According to r2SCAN meta-GGA, the (20-21) surface of LuBi (space group P-6m2) has a surface energy σ of 0.72 J/m2.
At the r2SCAN+rVV10 level, the hexagonal zinc monoselenide(10-10) surface shows a surface energy σ of 0.51 J/m2. Experimentally, ZnSe (F-43m) has a surface energy of 0.6 J/m² ((110) face, fracture energy, fracture experiments).